one-shot HSE06 on r²SCAN+rVV10 orbitals and geometries gives a free-standing (100) film of 6 cation layers cut from body-centred tetragonal (P42/mnm) AlN (orientation given in the axes of a 5.3 × 5.3 × 3.1 Å cell, both faces clean) (remark: this method missed its lab check; the k-mesh can miss a band edge) an IP (bulk VBM, average of both sides) of 6.79 eV. HSE06 at r²SCAN's lattice predicts that substitutional tin on the hafnium site adjacent to substitutional silicon on the hafnium site in baddeleyite-type hafnia (charge +1, C1 symmetry, local vibrational mode: the 3rd highest of 3, mainly a stretch of O-Si) (remark: its lab check passed, but had no case like this; may lie within the host's longitudinal optical band) has an ω$_{harm}$ of 879 cm-1.